Relaxed structures from a DFT study of OH2 on Se's site in free-standing monolayer 2H-WSe2

They can include metastable forms and reference structures, such as a clean host or a free molecule. Learned potentials proposed many of the starting structures, and made any amorphous part.

A slab (H2OSe71W36, charge +2), relaxed in HSE06:
110
Lattice="19.7233 0 0 -9.8616 17.0809 0 0 0 19" pbc="T T F"
Se 0.026 1.913 7.591
Se 3.301 1.914 7.679
Se 6.577 1.904 7.721
Se 9.858 1.902 7.732
Se 13.138 1.904 7.723
Se 16.404 1.934 7.673
Se -1.663 4.749 7.674
Se 1.665 4.748 7.679
Se 4.939 4.749 7.723
Se 8.219 4.747 7.734
Se 11.499 4.748 7.735
Se 14.779 4.755 7.723
Se -3.295 7.589 7.724
Se 0 7.591 7.712
Se 3.294 7.59 7.722
Se 6.577 7.59 7.734
Se 9.86 7.59 7.739
Se 13.142 7.593 7.733
Se -4.936 10.435 7.732
Se -1.646 10.437 7.724
Se 1.646 10.437 7.725
Se 4.933 10.432 7.732
Se 8.218 10.43 7.735
Se 11.503 10.431 7.733
Se -6.58 13.279 7.724
Se -3.29 13.283 7.724
Se 0 13.284 7.726
Se 3.289 13.283 7.727
Se 6.574 13.272 7.723
Se 9.864 13.267 7.723
Se -8.224 16.112 7.673
Se -4.931 16.131 7.711
Se -1.643 16.134 7.725
Se 1.643 16.134 7.727
Se 4.927 16.129 7.707
Se 8.234 16.085 7.672
W 0.027 0.022 9.309
W 3.256 0.013 9.349
H 18.081 0.949 9.253
W 1.632 2.839 9.303
W -1.611 2.859 9.309
W -0.004 5.66 9.349
W 6.567 0.006 9.381
W 9.861 0.003 9.39
W 13.16 0.005 9.384
W 16.443 0.003 9.354
W 4.918 2.844 9.378
W 8.212 2.849 9.395
W 11.504 2.848 9.395
W 14.789 2.854 9.381
W -3.278 5.677 9.38
W 3.279 5.683 9.378
W 6.573 5.692 9.396
W 9.859 5.692 9.402
W 13.146 5.696 9.397
W -1.645 8.531 9.381
W 1.646 8.53 9.381
W 4.93 8.533 9.395
W 8.216 8.538 9.402
W 11.503 8.539 9.402
W 14.79 8.534 9.394
W -3.289 11.386 9.389
W -0.001 11.382 9.387
W 3.29 11.384 9.39
W 6.576 11.385 9.395
W 9.863 11.383 9.396
W 13.142 11.387 9.394
W -8.228 14.25 9.379
W -4.939 14.237 9.381
W -1.648 14.235 9.387
W 1.647 14.235 9.388
W 4.941 14.24 9.383
W 8.223 14.227 9.38
O 0.029 1.914 10.444
Se 3.234 1.901 11.013
Se 6.558 1.897 11.049
Se 16.467 1.92 11.026
Se -1.617 4.702 11.024
Se 1.62 4.696 11.014
Se 4.92 4.738 11.047
Se 14.797 4.745 11.05
Se -3.28 7.578 11.047
Se 0 7.561 11.028
Se 3.279 7.577 11.049
Se -1.643 10.43 11.048
Se 1.642 10.429 11.048
Se -6.583 13.297 11.046
Se -3.294 13.289 11.048
Se -0.001 13.284 11.048
Se 3.293 13.288 11.048
Se 9.864 13.288 11.049
Se -4.957 16.147 11.028
Se -1.652 16.134 11.048
Se 1.65 16.134 11.049
Se 4.952 16.143 11.041
Se 8.253 16.147 11.026
Se -8.241 16.176 11.024
Se 9.857 1.897 11.057
Se 13.155 1.898 11.052
Se 8.212 4.742 11.063
Se 11.505 4.743 11.063
Se 6.57 7.587 11.063
Se 9.86 7.59 11.066
Se 13.15 7.591 11.064
Se -4.931 10.438 11.054
Se 4.928 10.434 11.057
Se 8.217 10.438 11.063
Se 11.506 10.439 11.063
Se 6.578 13.289 11.051
H 0.039 1.921 11.409

A slab (H2OSe71W36, charge +1, net moment 1 μB), relaxed in HSE06:
110
Lattice="19.7233 0 0 -9.8616 17.0809 0 0 0 19" pbc="T T F"
Se 16.347 1.846 7.494
Se -1.644 4.849 7.495
Se 14.758 4.765 7.542
Se 3.3 1.894 7.627
Se 6.578 1.895 7.597
Se 9.844 1.891 7.577
Se 13.107 1.884 7.562
Se 4.912 4.747 7.637
Se 8.197 4.754 7.601
Se 11.472 4.752 7.568
Se -3.297 7.634 7.564
Se 0.023 7.584 7.62
Se 3.288 7.566 7.648
Se 6.559 7.594 7.632
Se 9.835 7.607 7.598
Se 13.127 7.618 7.569
Se -1.624 10.44 7.594
Se 1.662 10.424 7.631
Se 4.936 10.435 7.646
Se -4.933 10.456 7.579
Se 8.208 10.451 7.632
Se 11.487 10.452 7.602
Se -6.57 13.283 7.597
Se -3.271 13.276 7.59
Se 0.019 13.274 7.604
Se 3.309 13.276 7.631
Se 6.597 13.297 7.649
Se 9.85 13.3 7.638
Se -8.208 16.121 7.626
Se -4.911 16.121 7.593
Se -1.628 16.121 7.589
Se 1.651 16.113 7.593
Se 4.949 16.116 7.621
Se -0.036 1.918 7.724
Se 1.651 4.665 7.671
Se 8.289 16.164 7.671
W 17.855 2.977 9.134
W 11.482 2.849 9.232
W 14.761 2.85 9.197
W 13.124 5.708 9.217
W 16.418 5.719 9.198
W 14.78 8.559 9.233
W 9.873 -0.001 9.25
W 13.143 0.002 9.251
W 16.444 0.034 9.272
W 1.701 2.753 9.345
W 4.957 2.835 9.284
W 8.222 2.846 9.255
W -0.025 5.67 9.271
W 3.267 5.669 9.318
W 6.57 5.689 9.287
W 9.851 5.702 9.252
W -1.647 8.543 9.252
W 1.649 8.526 9.298
W 4.927 8.533 9.307
W 8.21 8.545 9.285
W 11.493 8.545 9.253
W -6.572 11.385 9.256
W -3.28 11.378 9.251
W 0.008 11.383 9.274
W 3.291 11.385 9.3
W 6.578 11.394 9.307
W 9.863 11.393 9.288
W -8.194 14.218 9.283
W -4.911 14.221 9.256
W -1.63 14.227 9.257
W 1.651 14.229 9.274
W 4.945 14.236 9.298
W 8.229 14.264 9.319
W -9.752 17.076 9.343
W -6.537 17.06 9.275
W -3.266 17.07 9.255
H -0.971 2.46 10.401
O 0.524 1.593 10.698
Se 6.612 1.881 10.928
Se 9.867 1.898 10.912
Se 13.137 1.918 10.889
Se 16.393 1.948 10.885
Se 8.229 4.739 10.927
Se 11.502 4.748 10.896
Se -1.706 4.757 10.885
Se 14.769 4.758 10.859
Se -3.31 7.591 10.89
Se -0.022 7.577 10.931
Se 9.865 7.589 10.927
Se 13.145 7.592 10.896
Se -4.928 10.434 10.913
Se -1.646 10.43 10.924
Se 11.515 10.431 10.928
Se -6.542 13.262 10.928
Se -3.271 13.271 10.917
Se 0.003 13.284 10.932
Se -4.887 16.107 10.926
Se -1.622 16.126 10.917
Se 1.649 16.138 10.923
Se 4.931 16.159 10.93
Se 3.389 1.855 10.97
Se 1.596 4.679 10.963
Se 4.938 4.732 10.957
Se 3.279 7.576 10.972
Se 6.579 7.584 10.956
Se 1.638 10.433 10.953
Se 4.931 10.438 10.967
Se 8.227 10.438 10.957
Se 3.289 13.293 10.953
Se 6.583 13.3 10.972
Se 9.877 13.286 10.957
Se -8.13 16.066 10.969
Se 8.251 16.206 10.963
H 0.975 1.33 11.506

A slab (H2OSe71W36, charge +1, net moment 1 μB), relaxed in HSE06:
110
Lattice="19.7233 0 0 -9.8616 17.0809 0 0 0 19" pbc="T T F"
Se -0.028 1.905 7.613
Se -1.663 4.846 7.621
Se 3.27 1.918 7.69
Se 6.568 1.906 7.727
Se 9.865 1.904 7.734
Se 13.164 1.905 7.723
Se 16.454 1.911 7.701
Se 4.929 4.745 7.731
Se 8.219 4.743 7.739
Se 11.51 4.745 7.739
Se 1.65 4.752 7.692
Se 14.797 4.759 7.723
Se -3.297 7.621 7.729
Se 0.006 7.626 7.715
Se 3.291 7.589 7.729
Se 6.576 7.582 7.741
Se 9.863 7.582 7.743
Se 13.149 7.595 7.735
Se -4.934 10.449 7.734
Se 4.931 10.424 7.738
Se 8.219 10.417 7.74
Se 11.509 10.423 7.738
Se -1.644 10.459 7.726
Se 1.649 10.452 7.729
Se 6.572 13.25 7.729
Se 9.872 13.244 7.726
Se -6.579 13.28 7.726
Se -3.289 13.295 7.727
Se 0.003 13.297 7.73
Se 3.293 13.284 7.731
Se 8.23 16.026 7.66
Se -8.232 16.107 7.673
Se -4.939 16.138 7.717
Se -1.643 16.142 7.728
Se 1.653 16.139 7.731
Se 4.937 16.121 7.703
H 18.097 0.814 9.259
W 1.596 2.836 9.311
W -1.599 3.049 9.298
W 9.859 17.051 9.312
W 3.243 0.012 9.352
W 6.564 0.009 9.384
W 9.865 0.007 9.392
W 13.178 0.004 9.383
W 4.905 2.841 9.383
W 8.213 2.846 9.397
W 11.519 2.843 9.394
W 14.813 2.861 9.374
W -3.262 5.708 9.379
W -0.013 5.702 9.353
W 3.27 5.683 9.385
W 6.571 5.685 9.401
W 9.863 5.686 9.404
W 13.16 5.699 9.396
W 4.928 8.527 9.401
W 8.218 8.527 9.406
W 11.509 8.532 9.405
W -4.936 8.553 9.397
W -1.642 8.56 9.385
W 1.65 8.55 9.386
W -3.288 11.401 9.393
W 0.002 11.399 9.391
W 3.292 11.388 9.396
W 6.576 11.368 9.401
W 9.866 11.366 9.401
W 13.145 11.391 9.397
W -4.942 14.243 9.383
W -1.645 14.246 9.39
W 1.652 14.24 9.391
W 4.943 14.235 9.387
W 8.228 14.192 9.384
W 11.497 14.241 9.381
W 6.61 17.02 9.353
O -0.004 1.872 10.424
Se 3.209 1.902 11.015
Se 6.553 1.898 11.05
Se 13.185 1.902 11.045
Se 16.526 1.923 10.982
Se 1.601 4.703 11.015
Se 14.817 4.746 11.043
Se -3.282 7.605 11.047
Se 0.005 7.595 11.033
Se -6.582 13.299 11.05
Se -1.65 16.143 11.049
Se 1.66 16.143 11.046
Se 4.96 16.14 11.047
Se 8.249 16.09 11.046
Se -8.248 16.165 11.03
Se -4.964 16.153 11.028
Se 9.867 1.899 11.056
Se 4.911 4.733 11.05
Se 8.215 4.736 11.064
Se 11.519 4.739 11.058
Se -1.614 4.792 11.078
Se 3.275 7.577 11.054
Se 6.569 7.579 11.067
Se 9.865 7.58 11.068
Se 13.157 7.59 11.065
Se 1.644 10.444 11.054
Se 4.926 10.427 11.062
Se 8.219 10.424 11.067
Se 11.512 10.43 11.066
Se -4.929 10.452 11.059
Se -1.642 10.451 11.053
Se -3.294 13.303 11.05
Se 0.002 13.298 11.052
Se 3.296 13.292 11.053
Se 6.576 13.27 11.054
Se 9.874 13.267 11.053
H 0.014 1.874 11.387

A slab (H2OSe71W36), relaxed in HSE06:
110
Lattice="19.7233 0 0 -9.8616 17.0809 0 0 0 19" pbc="T T F"
Se 16.35 1.855 7.504
Se -1.648 4.843 7.504
Se 14.765 4.762 7.547
Se 3.294 1.899 7.633
Se 6.576 1.898 7.597
Se 9.848 1.893 7.58
Se 13.107 1.884 7.558
Se 4.912 4.747 7.639
Se 8.195 4.753 7.6
Se 11.476 4.753 7.567
Se -3.295 7.636 7.558
Se 0.022 7.579 7.624
Se 6.559 7.596 7.631
Se 9.838 7.607 7.599
Se 13.128 7.615 7.567
Se -1.625 10.44 7.594
Se 1.662 10.426 7.629
Se 4.937 10.436 7.647
Se -4.932 10.455 7.58
Se 8.207 10.452 7.631
Se 11.488 10.456 7.6
Se -6.572 13.286 7.597
Se -3.272 13.281 7.588
Se 0.02 13.275 7.605
Se 3.308 13.278 7.629
Se 9.851 13.303 7.639
Se -8.215 16.128 7.634
Se -4.913 16.123 7.594
Se -1.631 16.123 7.588
Se 1.653 16.117 7.594
Se 4.954 16.122 7.625
Se -0.034 1.919 7.719
Se 1.65 4.67 7.669
Se 3.284 7.565 7.65
Se 6.597 13.303 7.65
Se 8.288 16.166 7.669
W 17.879 2.965 9.147
W 14.751 2.843 9.2
W 11.49 2.852 9.23
W -3.303 5.734 9.2
W 9.851 5.699 9.249
W 13.126 5.708 9.215
W 11.497 8.549 9.249
W 14.782 8.553 9.23
W -3.279 11.384 9.248
W 0.008 17.077 9.248
W 0.095 0.009 9.345
W 13.144 0.008 9.25
W 16.453 0.037 9.273
W 1.685 2.763 9.345
W 4.957 2.836 9.284
W 8.221 2.846 9.253
W -0.023 5.663 9.273
W 3.267 5.667 9.319
W 6.57 5.693 9.286
W -1.652 8.543 9.25
W 1.647 8.533 9.297
W 4.926 8.532 9.306
W 8.211 8.546 9.283
W -6.571 11.387 9.253
W 0.007 11.381 9.272
W 3.29 11.387 9.298
W 6.58 11.398 9.306
W 9.861 11.394 9.286
W -8.194 14.219 9.284
W -4.913 14.223 9.255
W -1.631 14.228 9.255
W 1.654 14.233 9.272
W 4.941 14.237 9.297
W 8.232 14.267 9.32
W -6.536 17.06 9.276
W -3.267 17.074 9.255
H -0.962 2.455 10.43
O 0.525 1.596 10.715
Se 6.611 1.883 10.927
Se 9.87 1.899 10.906
Se 13.135 1.917 10.893
Se 16.391 1.952 10.884
Se 8.229 4.739 10.925
Se -1.712 4.759 10.884
Se 11.505 4.75 10.893
Se 14.773 4.757 10.854
Se -3.31 7.596 10.893
Se -0.024 7.575 10.926
Se 9.868 7.589 10.921
Se 13.145 7.59 10.893
Se -4.926 10.433 10.906
Se -1.647 10.43 10.92
Se 11.516 10.434 10.925
Se -6.542 13.262 10.927
Se -3.271 13.274 10.915
Se 0.004 13.284 10.927
Se -4.888 16.109 10.925
Se -1.625 16.126 10.915
Se 1.65 16.141 10.92
Se 4.935 16.163 10.926
Se 3.382 1.86 10.964
Se 1.594 4.685 10.965
Se 4.94 4.732 10.956
Se 3.276 7.578 10.969
Se 6.58 7.587 10.954
Se 1.637 10.436 10.952
Se 4.932 10.439 10.963
Se 8.226 10.438 10.954
Se 3.287 13.294 10.952
Se 6.582 13.304 10.969
Se 9.878 13.286 10.956
Se -8.136 16.071 10.965
Se 8.247 16.207 10.966
H 1.012 1.316 11.496

A slab (H2OSe71W36, net moment 2 μB), relaxed in HSE06:
110
Lattice="19.7233 0 0 -9.8616 17.0809 0 0 0 19" pbc="T T F"
Se 16.273 1.92 7.548
Se -1.675 4.819 7.564
Se 14.74 4.785 7.642
Se -3.305 7.623 7.647
Se -8.135 16.071 7.594
Se -0.049 1.888 7.669
Se 3.292 1.89 7.667
Se 6.566 1.899 7.678
Se 9.83 1.901 7.676
Se 13.078 1.905 7.657
Se 1.642 4.688 7.68
Se 4.912 4.742 7.699
Se 8.189 4.755 7.688
Se 11.461 4.762 7.667
Se 0.006 7.579 7.681
Se 3.28 7.573 7.703
Se 6.556 7.598 7.701
Se 9.833 7.608 7.688
Se 13.119 7.618 7.666
Se -4.929 10.443 7.67
Se -1.631 10.437 7.674
Se 1.654 10.432 7.692
Se 4.932 10.442 7.706
Se 8.207 10.454 7.702
Se 11.493 10.451 7.681
Se -6.555 13.266 7.677
Se -3.267 13.275 7.671
Se 0.015 13.279 7.683
Se 3.301 13.289 7.698
Se 6.592 13.31 7.701
Se 9.866 13.297 7.692
Se -4.893 16.116 7.666
Se -1.63 16.125 7.674
Se 1.641 16.13 7.678
Se 4.928 16.139 7.671
Se 8.267 16.17 7.704
W 17.872 2.929 9.18
W 9.861 0.002 9.339
W 13.14 0.015 9.332
W 16.397 0.088 9.316
H 17.958 1.084 9.333
W 1.635 2.775 9.322
W 4.923 2.831 9.346
W 8.198 2.851 9.344
W 11.466 2.863 9.331
W 14.722 2.875 9.296
W -0.026 5.649 9.313
W 9.836 5.705 9.344
W 13.11 5.718 9.318
W 16.416 5.719 9.288
W -1.655 8.533 9.326
W 14.782 8.547 9.326
W 11.487 8.556 9.341
W -6.569 11.377 9.339
W -3.278 11.381 9.335
W 0.007 11.381 9.345
W -8.182 14.239 9.34
W -4.907 14.22 9.333
W -1.632 14.228 9.339
W 1.65 14.24 9.347
W -9.629 17.012 9.316
W -6.551 17.048 9.322
W -3.27 17.077 9.335
W 3.255 5.664 9.36
W 6.554 5.696 9.359
W 1.639 8.53 9.352
W 4.918 8.537 9.366
W 8.2 8.551 9.359
W 3.288 11.39 9.36
W 6.572 11.409 9.364
W 9.865 11.402 9.354
W 4.943 14.261 9.353
W 8.241 14.26 9.356
O 0.257 1.699 10.527
Se -1.68 4.702 10.949
Se 3.282 1.863 10.997
Se 6.569 1.888 11.006
Se 9.844 1.902 11.001
Se 13.114 1.921 10.985
Se 16.362 1.979 10.992
Se 1.584 4.665 10.991
Se 4.909 4.729 11.014
Se 8.202 4.747 11.011
Se 11.485 4.76 10.995
Se 14.765 4.777 10.956
Se -3.3 7.583 10.981
Se -0.02 7.553 10.981
Se 3.265 7.569 11.019
Se 6.561 7.593 11.024
Se 9.849 7.601 11.01
Se 13.135 7.603 10.991
Se -4.923 10.431 10.997
Se -1.642 10.423 10.997
Se 1.639 10.43 11.015
Se 4.928 10.446 11.023
Se 11.507 10.446 11.009
Se 8.217 10.455 11.019
Se -6.548 13.269 10.997
Se -3.272 13.274 11
Se 0.007 13.282 11.005
Se 3.296 13.301 11.012
Se 6.591 13.324 11.018
Se 9.88 13.306 11.009
Se -4.902 16.119 10.99
Se -1.634 16.126 11.001
Se 1.647 16.143 11.002
Se 4.942 16.173 11.001
Se 8.27 16.221 10.966
Se -8.118 16.089 11.061
H 0.496 1.579 11.452

A slab (H2OSe71W36, charge -1, net moment 1 μB), relaxed in HSE06:
110
Lattice="19.7233 0 0 -9.8616 17.0809 0 0 0 19" pbc="T T F"
Se 16.329 1.84 7.511
Se -1.647 4.866 7.511
Se 3.311 1.886 7.638
Se 6.58 1.892 7.619
Se 9.847 1.887 7.602
Se 13.097 1.877 7.579
Se 8.197 4.749 7.623
Se 11.478 4.75 7.589
Se 14.773 4.756 7.587
Se -3.295 7.647 7.579
Se 0.022 7.583 7.649
Se 9.84 7.604 7.623
Se 13.131 7.612 7.589
Se -1.621 10.441 7.616
Se 1.665 10.425 7.65
Se -4.928 10.457 7.602
Se 11.492 10.454 7.623
Se -6.566 13.283 7.619
Se -3.266 13.277 7.608
Se 0.023 13.272 7.627
Se 3.309 13.273 7.65
Se -8.195 16.116 7.637
Se -4.904 16.117 7.616
Se -1.626 16.117 7.608
Se 1.652 16.111 7.616
Se 4.949 16.117 7.649
Se 1.644 4.663 7.697
Se 4.914 4.74 7.659
Se 3.286 7.561 7.67
Se 6.56 7.592 7.652
Se 4.939 10.433 7.668
Se 8.21 10.45 7.652
Se 6.601 13.301 7.67
Se 9.857 13.301 7.659
Se 8.289 16.173 7.698
Se -0.078 1.942 7.791
W 14.743 2.809 9.225
W 17.771 3.025 9.181
W 13.122 5.709 9.237
W -3.279 5.755 9.225
W 13.138 0.003 9.273
W 16.437 0.044 9.295
W 4.957 2.825 9.303
W 8.223 2.84 9.274
W 11.483 2.85 9.253
W -0.037 5.67 9.295
W 3.273 5.664 9.336
W 6.57 5.689 9.306
W 9.854 5.694 9.27
W -1.651 8.548 9.273
W 1.651 8.533 9.317
W 4.928 8.529 9.325
W 8.211 8.544 9.303
W 11.501 8.547 9.27
W 14.779 8.558 9.253
W -6.566 11.386 9.274
W -3.274 11.385 9.27
W 0.012 11.38 9.293
W 3.293 11.384 9.319
W 6.583 11.396 9.325
W 9.864 11.393 9.306
W -8.186 14.222 9.303
W -4.904 14.216 9.275
W -1.629 14.226 9.276
W 1.655 14.227 9.293
W 4.94 14.231 9.317
W 8.237 14.261 9.336
W -6.529 17.054 9.295
W -3.258 17.066 9.275
W 0.008 17.071 9.27
W 1.726 2.742 9.355
W -9.729 17.061 9.355
H -1.02 2.486 10.411
O 0.505 1.606 10.674
Se 6.614 1.878 10.944
Se 9.868 1.893 10.927
Se 13.121 1.91 10.919
Se 16.36 1.934 10.932
Se 8.229 4.735 10.943
Se 11.507 4.748 10.915
Se -1.713 4.792 10.932
Se 14.777 4.753 10.863
Se -3.311 7.609 10.919
Se -0.02 7.58 10.946
Se 9.869 7.587 10.939
Se 13.147 7.589 10.914
Se -4.923 10.435 10.927
Se -1.644 10.433 10.941
Se 11.519 10.433 10.943
Se -6.537 13.261 10.944
Se -3.266 13.271 10.937
Se 0.006 13.282 10.947
Se -4.88 16.103 10.942
Se -1.621 16.121 10.937
Se 1.648 16.135 10.941
Se 4.93 16.155 10.946
Se 3.394 1.845 10.997
Se 1.592 4.673 10.968
Se 4.94 4.725 10.973
Se 3.279 7.571 10.987
Se 6.581 7.583 10.972
Se 1.641 10.435 10.972
Se 4.935 10.436 10.981
Se 8.229 10.437 10.972
Se 3.289 13.289 10.972
Se 6.588 13.302 10.987
Se 9.883 13.287 10.973
Se -8.118 16.065 10.998
Se 8.254 16.212 10.968
H 0.945 1.351 11.489

A slab (H2OSe71W36, charge -1, net moment 1 μB), relaxed in HSE06:
110
Lattice="19.7233 0 0 -9.8616 17.0809 0 0 0 19" pbc="T T F"
Se 16.337 1.85 7.506
Se -1.688 4.87 7.516
Se 3.354 1.86 7.597
Se 6.591 1.887 7.615
Se 9.85 1.886 7.595
Se 13.099 1.88 7.574
Se 8.188 4.747 7.617
Se 11.465 4.752 7.585
Se 14.749 4.758 7.574
Se 0.01 7.596 7.625
Se 9.827 7.606 7.616
Se 13.116 7.617 7.582
Se -3.313 7.657 7.571
Se -1.629 10.445 7.606
Se 1.661 10.425 7.645
Se -4.94 10.464 7.594
Se 8.2 10.452 7.646
Se 11.479 10.459 7.616
Se -6.573 13.289 7.61
Se -3.266 13.278 7.6
Se 0.024 13.273 7.62
Se 3.31 13.277 7.644
Se -8.205 16.134 7.648
Se -4.898 16.11 7.611
Se -1.621 16.116 7.602
Se 1.657 16.113 7.611
Se 1.615 4.641 7.715
Se 4.901 4.732 7.659
Se 3.274 7.549 7.664
Se 6.548 7.588 7.65
Se 4.932 10.431 7.663
Se 6.596 13.306 7.668
Se 9.849 13.31 7.657
Se 4.958 16.126 7.651
Se 8.291 16.182 7.686
Se -0.05 1.974 7.798
W 11.483 2.848 9.248
W 14.74 2.82 9.22
W 17.779 3.02 9.18
W 13.109 5.713 9.231
W -3.322 5.763 9.217
W 14.765 8.565 9.244
W 13.139 0.009 9.27
W 16.456 0.051 9.296
W 4.961 2.807 9.3
W 8.23 2.84 9.269
W -0.091 5.702 9.28
W 3.257 5.656 9.332
W 6.56 5.681 9.302
W 9.84 5.697 9.265
W 1.639 8.528 9.308
W 4.913 8.525 9.32
W 8.201 8.546 9.298
W -1.657 8.553 9.262
W 11.487 8.552 9.264
W -6.579 11.393 9.267
W -3.281 11.388 9.261
W 0.005 11.382 9.285
W 3.289 11.387 9.313
W 6.576 11.398 9.321
W 9.853 11.397 9.3
W -8.19 14.225 9.297
W -4.905 14.212 9.268
W -1.627 14.224 9.269
W 1.657 14.229 9.288
W 4.939 14.236 9.315
W 8.23 14.276 9.334
W -6.512 17.058 9.293
W -3.252 17.062 9.27
W 0.012 17.071 9.265
W 0.104 0.007 9.354
W 1.815 2.679 9.354
H -0.964 2.551 10.408
O 0.533 1.611 10.676
Se 6.626 1.874 10.94
Se 9.872 1.892 10.924
Se 13.123 1.914 10.915
Se 16.366 1.952 10.932
Se 1.552 4.654 10.938
Se 8.221 4.734 10.941
Se -1.745 4.806 10.91
Se 11.495 4.75 10.908
Se 14.756 4.759 10.864
Se -3.327 7.62 10.909
Se -0.033 7.589 10.946
Se 9.858 7.589 10.934
Se 13.134 7.595 10.908
Se -4.934 10.442 10.918
Se -1.651 10.435 10.932
Se 11.508 10.438 10.937
Se -6.543 13.265 10.94
Se -3.266 13.27 10.93
Se 0.006 13.281 10.942
Se -4.872 16.092 10.939
Se -1.616 16.117 10.932
Se 1.651 16.136 10.937
Se 4.936 16.164 10.941
Se 3.441 1.817 11.037
Se 4.925 4.717 10.968
Se 3.263 7.562 10.981
Se 6.568 7.579 10.966
Se 1.635 10.432 10.961
Se 4.926 10.434 10.975
Se 8.22 10.438 10.968
Se 3.287 13.291 10.969
Se 6.583 13.305 10.984
Se 9.877 13.292 10.966
Se -8.127 16.075 10.98
Se 8.256 16.217 10.98
H 0.96 1.345 11.494

A slab (H2OSe71W36, charge -2), relaxed in HSE06:
110
Lattice="19.7233 0 0 -9.8616 17.0809 0 0 0 19" pbc="T T F"
Se 16.34 1.845 7.508
Se 3.377 1.851 7.523
Se -1.69 4.88 7.525
Se 6.587 1.882 7.634
Se 9.853 1.881 7.607
Se 13.102 1.876 7.586
Se 8.189 4.743 7.626
Se 11.468 4.749 7.597
Se 14.753 4.754 7.593
Se 0.014 7.602 7.629
Se 9.829 7.604 7.631
Se 13.119 7.617 7.594
Se -3.313 7.665 7.58
Se -1.624 10.446 7.62
Se -4.936 10.468 7.61
Se 11.484 10.461 7.631
Se -6.566 13.292 7.622
Se -3.26 13.28 7.611
Se 0.03 13.272 7.634
Se -4.906 16.12 7.643
Se -1.616 16.112 7.61
Se 1.662 16.109 7.624
Se 1.607 4.611 7.749
Se 4.896 4.719 7.668
Se 3.276 7.535 7.676
Se 6.547 7.577 7.667
Se 1.668 10.421 7.66
Se 4.937 10.426 7.678
Se 8.205 10.451 7.661
Se 3.317 13.274 7.658
Se 6.604 13.306 7.681
Se 9.861 13.319 7.673
Se -8.193 16.144 7.655
Se 4.966 16.126 7.666
Se 8.306 16.193 7.697
Se -0.039 2.014 7.839
W 14.746 2.803 9.235
W 17.742 3.037 9.196
W 13.108 5.714 9.243
W -3.313 5.776 9.228
W 13.143 0.006 9.282
W 3.347 0.054 9.313
W 16.465 0.055 9.308
W 4.918 2.774 9.307
W 8.236 2.84 9.279
W 11.485 2.844 9.259
W 3.254 5.645 9.344
W -0.106 5.716 9.286
W 6.562 5.665 9.314
W 9.841 5.692 9.277
W 1.643 8.522 9.32
W 4.913 8.518 9.334
W 8.203 8.543 9.311
W -1.652 8.553 9.274
W 11.491 8.55 9.277
W 14.765 8.569 9.257
W -6.574 11.397 9.281
W -3.274 11.392 9.275
W 0.012 11.381 9.298
W 3.296 11.385 9.326
W 6.582 11.395 9.334
W 9.857 11.4 9.313
W -8.172 14.232 9.31
W -4.898 14.201 9.283
W -1.621 14.225 9.283
W 1.664 14.226 9.301
W 4.946 14.233 9.327
W 8.237 14.28 9.345
W -3.237 17.056 9.283
W 0.015 17.065 9.277
W 0.113 0.025 9.36
W 1.912 2.609 9.361
H -0.968 2.562 10.394
O 0.542 1.634 10.673
Se 6.621 1.872 10.94
Se 9.873 1.888 10.935
Se 13.124 1.911 10.929
Se 1.531 4.616 10.919
Se 11.497 4.747 10.919
Se -1.744 4.821 10.923
Se 14.76 4.756 10.87
Se -3.326 7.627 10.924
Se 9.86 7.586 10.945
Se 13.137 7.594 10.92
Se -4.93 10.446 10.93
Se -1.646 10.434 10.943
Se 11.512 10.439 10.949
Se -3.259 13.271 10.947
Se -4.878 16.103 10.938
Se -1.61 16.115 10.949
Se 1.656 16.133 10.949
Se 16.365 1.945 10.959
Se 4.92 4.701 10.982
Se 8.222 4.728 10.953
Se 3.263 7.547 10.995
Se -0.029 7.591 10.962
Se 6.568 7.567 10.975
Se 1.641 10.427 10.972
Se 4.931 10.428 10.988
Se 8.224 10.437 10.98
Se -6.537 13.269 10.957
Se 0.012 13.279 10.954
Se 3.295 13.289 10.982
Se 6.591 13.306 10.995
Se 9.888 13.303 10.975
Se -8.12 16.089 10.997
Se 4.945 16.164 10.951
Se 8.273 16.226 10.988
Se 3.47 1.821 11.138
H 0.96 1.359 11.492
